First-principles data

clean W(110) surface, adsorbed product of the step BCl3 → BCl2* + Cl*, adsorbed at an areal density of 0.88/nm² / r2SCAN on r2SCAN+rVV10 geometries (remark: the product may have lower forms) / work function with the adsorbate 4.62 eV
bare C54-phase TiSi₂(001), intact adsorbed WCl5, adsorbed at an areal density of 0.64/nm² / r2SCAN on r2SCAN+rVV10 geometries (remark: the thin slab distorts; the surface is metastable, as it has a lower form; at best metastable, as a reacted form is lower) / work function with the adsorbate 5.04 eV
clean Mo(110) surface, intact adsorbed TiBr4, adsorbed at an areal density of 0.89/nm² / r2SCAN on r2SCAN+rVV10 geometries (remark: partly dissociated, with a bond stretched by over 18%; at best metastable, as a reacted form is lower) / work function with the adsorbate 4.07 eV
clean TiN(100) surface, adsorbed product of the step WF5* → WF4* + F* (earlier: WF6 dissociates at its bond to F), adsorbed at an areal density of 0.86/nm² / r2SCAN on r2SCAN+rVV10 geometries (remark: the product may have lower forms) / work function with the adsorbate 4.25 eV
bare Ta(110), adsorbed product of the step Ti(NMe2)4 → Ti(NMe2)3* + NMe2*, coverage 0.81 per nm² / r2SCAN on r2SCAN+rVV10 geometries (remark: the product may have lower forms) / work function with the adsorbate 3.09 eV
clean Cu(111) surface, intact adsorbed SiH2Me2, adsorbed at an areal density of 1.14/nm² / r2SCAN on r2SCAN+rVV10 geometries / work function with the adsorbate 4.07 eV
clean Rh(111) surface, intact adsorbed WCl5, adsorbed at an areal density of 1.01/nm² / r2SCAN on r2SCAN+rVV10 geometries (remark: includes a rearrangement of the slab; may be in another magnetic state; at best metastable, as a reacted form is lower) / work function with the adsorbate 5.53 eV